According to r²SCAN, ordered In₀.₈₇₅Ga₀.₁₂₅P₀.₂₅As₀.₇₅ (Pmm2, #25) has a volume per atom of 27.0 Å^3/atom. According to r²SCAN, GeSe2 (P41212) (+3% shear strain between [100] and [001]) has a theoretical VBM–CBM gap of 1.35 eV. Experimentally, unstrained GeSe2 (amorphous) has an optical gap of 2.1 eV (298 K). According to MACE-MPA-0 (machine-learned potential), the manganese gold nitride Mn₃AuN (P4̄m2, #115) (+1.5% biaxial strain parallel to (110)) (remark: doubtful) has an E_strain of 4.367 meV per atom and a half-trace of the in-plane stress tensor (compression negative) of 3.642 GPa. At the PBEsol level, ZrPt₂Mg intermetallic (P4₂/mmc, #131) shows a ΔE_f of -0.88 eV/atom. At the WC level, Mg2MnPN4 (Fmm2) shows a net magnetization of 0.00 μB/atom. According to TASK, TiSHCl (R3m, #160) has an electron band mass of 2.17 m_0. According to LDA, SbAl₃N₂P₂ (P3m1, #156) (remark: doubtful: it includes the strain energy of another functional's geometry) has a ΔE_f of -0.54 eV/atom. At the r²SCAN level, Mg2InSbO6 (R3) (-2% uniaxial strain along [0001]) shows a volume per atom of 11.1 Å^3/atom. According to r²SCAN, the chromium silicide Cr₅Si (Cmmm, #65) has a volume per atom of 11.2 Å^3/atom. At the HSE06 level, Sc2O3 (Pbca) (+2.4% biaxial strain in the (100) plane) shows a length of lattice vector a of 5.230 angstrom, a b of 5.684 angstrom, a cell length c of 15.83 angstrom, a mass density of 3.892 g cm⁻³, a nearest-neighbor distance averaged over all atoms of 2.060 angstrom and a minimum distance from O to its nearest neighbors of 2.052 angstrom. When unstrained Sc2O3 (D5_3, Ia-3) is measured, the density is 3.89 g/cm³. At the r²SCAN level, ordered ZnS₀.₅Se₀.₂₅Te₀.₂₅ (Pm, #6) (-2.4% biaxial strain parallel to (001)) shows a hole effective mass m_h* harmonically averaged over directions of 0.335 m_0, an E_strain of 10.08 meV per atom and a half-trace of the in-plane stress tensor (compression negative) of -3.036 GPa. According to PBEsol, the barium magnesium tin silicide Ba₂Mg₆SnSi₂ (Cm, #8) has an electronic DOS in a window of about ±0.4 eV centered on the Fermi energy of 0.398 states/eV per atom. According to r²SCAN, WTi intermetallic (Cmm2, #35) (with the lattice vectors of WMo) has an electronic DOS in a window of about ±0.2 eV centered on the Fermi energy of 1.261 states/eV per atom. At the rVV10 level, C34H20F4O2 (P-1) (at 3 GPa) (remark: without LO-TO splitting) shows a highest-frequency Γ mode without LO–TO splitting of 3174 cm^-1. According to PBEsol, Ir₄CuNi₃ intermetallic (Pmm2, #25) has a theoretical VBM–CBM gap of 0.00 eV. According to r²SCAN, Ta4Au (Fmmm) (+0.8% biaxial strain in the (001) plane) has a theoretical VBM–CBM gap of 0.00 eV.